YIn₄N₅ (space group R3̄m) by DFT-r2SCAN => net spin moment 0.00 μ_B/atom
Li₄BeSiO₂N₂ (space group Pmmn) by DFT-r2SCAN => net spin moment 0.00 μ_B/atom
Zn4InP5 (space group P21/m) by r²SCAN+rVV10 => net spin moment 0.00 μ_B/atom
ZnHfRuO₆ (space group Pnc2) by DFT-r2SCAN (remark: the magnetic order is undecided) => net spin moment 0.22 μ_B/atom
K₂Hg₃Sn₂ (space group R3̄m) by r²SCAN+rVV10 => net spin moment 0.00 μ_B/atom
HfCrSn₂ (space group Immm) by DFT-r2SCAN (remark: the magnetic order is undecided) => net spin moment 0.29 μ_B/atom
ScHfC₂N₅ (space group Cmcm) by r²SCAN+rVV10 => net spin moment 0.00 μ_B/atom
NdHfAl₂ (space group P3̄m1) by DFT-r2SCAN (remark: 4f moments left out) => net spin moment 0.00 μ_B/atom